Calculated properties

At the PBE0 level, a fluorine-on-carbon substitution (FC) (site 1 of 3) in 6H-SiC (1-in-24 replacement) shows a calculated electronic gap between occupied and empty levels of 0.000 eV.

According to r²SCAN, Si₄C₃Ge (space group Pmc2₁) has a calculated widest band gap in the vicinity of the Fermi level of 0.902 eV and a calculated electronic gap between occupied and empty levels of 0.902 eV.

At the PET-OMat-S (machine-learned potential) level, ordered Cs₀.₅K₀.₅SrBi (space group P4mm) shows a V/N of 49.4 A^3/atom.

At the rev-vdW-DF2 level, the (001) surface plane of CdHfF₆ (space group Fm3̄m) (thickness t = 12.6 Å) (remark: doubtful: it includes the strain energy of another functional's geometry) shows a specific surface energy of 0.34 J/m^2.

At the GGA-PBEsol level, the (110) surface plane of La₃CuO₆ (space group P2/m) (thickness t = 12.6 Å) shows a specific surface energy of 0.74 J/m^2.

According to HSE06, Y₃AlN₄ (space group Pm3̄m) has a calculated E_gap of 0.69 eV.

At the r²SCAN level, a neutral C interstitial in SrLaAg2Ge2 (space group P-3m1) (24-atom cell, from the pure elements) (remark: doubtful: it includes the strain energy of another functional's geometry) shows an energy of formation of 1.89 eV.

At the GGA-PBEsol level, the (112̄0) surface plane of RbNdO₂ (space group R3̄m) (thickness t = 3.6 Å) (remark: doubtful: the run may have ended in a false, metastable or unconverged electronic or spin state) shows a work function Φ of 1.61 eV.

At the N12 level, the (101̄0) surface plane of MoPd₅ (space group P6̄2m) (thickness t = 16.5 Å) (remark: doubtful: it includes the strain energy of another functional's geometry) shows a specific surface energy of 1.86 J/m^2.

According to GGA-PBEsol, the (100) surface plane of Ti₂Bi (space group I4/mmm) (thickness t = 8.1 Å) (remark: doubtful: the cells may differ in a second way, such as a distortion that only some of them made, so their differences needn't come from the stated change) has a specific surface energy of 1.41 J/m^2.

At the optB88-vdW level, a sheet of PdN2O6 (space group P21/c) (1 layer) shows an ionization potential (IP) of 7.18 eV.

According to r²SCAN, the (112̄0) surface plane of ordered YTe₀.₅S₀.₅ (space group R3m) (thickness t = 5.9 Å) has a work function Φ of 3.11 eV.

According to OFR2, a neutral strontium vacancy (VSr) in SrYPt₂Ga₂ (space group C2/m) (24-atom supercell) has a D(E) averaged from about 0.4 eV below to about 0.4 eV above EF of 0.591 states/eV per atom.

According to r²SCAN, Sc₃SbSe₂ (space group C2/c) has a V/N of 22.1 A^3/atom.

At the GGA-PBEsol level, WGe₂ (space group Pnma) shows a heat of formation of -0.06 eV atom⁻¹.

At the HSE06 level, the (110) surface plane of WTiO₄ (space group Pmc2₁) (thickness t = 7.2 Å) shows a calculated E_gap of 1.11 eV.

At the r²SCAN level, HfRuSi (space group Pnma) shows a heat of formation of -0.97 eV atom⁻¹.

According to r²SCAN, a cadmium-on-magnesium substitution (CdMg) in CaMgSn (space group Pnma) (Cd doping level: 25%) has a D(E) averaged from about 0.4 eV below to about 0.4 eV above EF of 0.142 states/eV per atom.

At the r²SCAN level, Sc₂TaB₂ (space group C2/c) shows a heat of formation of -0.27 eV atom⁻¹.

At the PBEsol+D3(BJ) level, PNO (space group P3₂) shows a calculated widest band gap in the vicinity of the Fermi level of 5.242 eV and a calculated electronic gap between occupied and empty levels of 5.242 eV.

At the optB88-vdW level, the neutral sulfur self-interstitial (Sᵢ) in Zn₇S₅Te₂ (space group Cm) (28-atom host supercell, chemical potentials taken from the elemental phases) (remark: doubtful: it includes the strain energy of another functional's geometry) shows an energy of formation of 1.68 eV.

At the WC level, the (100) surface plane of Hf₂TiCrN₄ (space group I4̄m2) (thickness t = 8.8 Å) shows a D(E) averaged from about 0.2 eV below to about 0.2 eV above EF of 0.349 states/eV per atom, a spin polarisation near the Fermi level of 16.03 % and a largest atomic spin magnetic moment of 3.435 μB.

According to GGA-PBEsol, NbW₂Mo₃ (space group Cmmm) has a D(E) averaged from about 0.2 eV below to about 0.2 eV above EF of 0.480 states/eV per atom, a shear modulus (VRH average) of 126.4 GPa, a polycrystalline Young's modulus (Hill) of 329.1 GPa, a Poisson's ratio from the Hill-averaged bulk and shear moduli of 0.302, a vL (polycrystal) of 5.824 km s⁻¹ and a transverse elastic wave velocity in the polycrystal of 3.101 km s⁻¹.

According to r2SCAN+D3(BJ)-ATM, the (112̄0) surface plane of InGa₂B₂P₅ (space group R3m) (thickness t = 3.6 Å) has an electron affinity (EA) of 3.90 eV.

At the optB88-vdW level, W₅Al (space group C2/m) shows a D(E) averaged from about 0.4 eV below to about 0.4 eV above EF of 0.550 states/eV per atom.

According to PET-MAD-S 1.6 (machine-learned potential), Zr₃Ag₅ (space group P4/mmm) (remark: doubtful: it relaxed to a cell whose proportions differ from the given one's by over 8%; without LO-TO splitting) has a highest optical phonon frequency at Γ of 184 cm^-1.

According to LAK, neutral hydrogen at an interstitial site (Hᵢ) in Pt₅AgSi (space group P4/mmm) (28-atom supercell) has a D(E) averaged from about 0.4 eV below to about 0.4 eV above EF of 0.628 states/eV per atom.

At the r²SCAN level, a neutral oxygen vacancy (VO) in IrO₃ (space group R3̄c) (O-rich case, periodic cell with 32 atoms) shows an energy of formation of 2.24 eV.

According to r²SCAN, a neutral nitrogen vacancy (VN) (site 2 of 3) in In₂GaN₃ (space group Cc) (36-atom host supercell, chemical potentials taken from the elemental phases) has an energy of formation of 2.22 eV.

According to GGA-PBEsol, Ni₈ZnSi₂ (space group Immm) has a D(E) averaged from about 0.4 eV below to about 0.4 eV above EF of 0.825 states/eV per atom, a shear modulus (VRH average) of 79.17 GPa, a polycrystalline Young's modulus (Hill) of 210.7 GPa, a Poisson's ratio from the Hill-averaged bulk and shear moduli of 0.331, a vL (polycrystal) of 6.185 km s⁻¹ and a transverse elastic wave velocity in the polycrystal of 3.112 km s⁻¹.

At the HISS level, the (010) surface of MnFeB2 (space group Amm2) (7.2 Å film) shows a calculated E_gap of 0.00 eV.

According to GGA-PBEsol, Cd2HgS3 (space group Cmc21) has a calculated E_gap of 0.54 eV.